Simulation summary

Formula & Symmetry & Functional & Result \\
\hline
AlGaCdSe$_4$ & I$\bar{4}$, no. 82 & r²SCAN+rVV10 & calculated minimum vertical gap between the valence and conduction bands 2.19 eV \\
P$_2$S$_3$ & P2$_1$/c, no. 14 & HSE06 & calculated minimum vertical gap between the valence and conduction bands 3.20 eV; calculated E$_g$ (with SOC) 3.14 eV \\
ScCuCaTeS$_2$ & Cmcm, no. 63 & HSE06 & calculated minimum vertical gap between the valence and conduction bands 0.84 eV; calculated E$_g$ (with SOC) 0.78 eV; calculated SOC-corrected minimum direct gap 0.78 eV \\
C$_7$H$_3$N$_2$O$_6$Rb & C2/c, no. 15 & HSE06 & calculated minimum vertical gap between the valence and conduction bands 3.27 eV; calculated E$_g$ (with SOC) 3.27 eV \\
Cs$_3$GeTe$_3$ & C2/c, no. 15 & HSE06 & calculated minimum vertical gap between the valence and conduction bands 1.93 eV; calculated E$_g$ (with SOC) 1.80 eV; calculated SOC-corrected minimum direct gap 1.80 eV \\
NiRe$_2$O$_8$·4H$_2$O & P$\bar{1}$, no. 2 & HSE06 & calculated minimum vertical gap between the valence and conduction bands 4.84 eV; calculated E$_g$ (with SOC) 4.68 eV \\
OsFeSr$_2$O$_6$ & Fm$\bar{3}$m, no. 225 & HSE06 & calculated minimum vertical gap between the valence and conduction bands 2.15 eV \\
HfCs$_2$Cl$_5$F & I4mm, no. 107 & r²SCAN+rVV10 & calculated minimum vertical gap between the valence and conduction bands 4.62 eV; calculated E$_g$ (with SOC) 4.58 eV \\